2H-SiC [P63mc], started as wurtzite | PBE+D3 | total-energy difference E − E_P63mc: 3.99 meV/atom